HSE06+D3(BJ) run on an O vacancy near the interface of amorphous Al2O3 on monolayer MoS2, 2.8 Å into the amorphous Al2O3 from interface 2, at a site bonded to 3 Al (remark: one site in one model; one charge is only metastable; includes a wider rearrangement of the stack; this method missed its lab check) finished: ε_vert(0 → +1) − E_VBM(monolayer MoS2) = 2.06 eV, E_rel (q: 0 → +1, after the vertical transition) = 0.42 eV, ΔQ between the relaxed geometries of charge states +1 and 0 = 1.9 amu^½ Å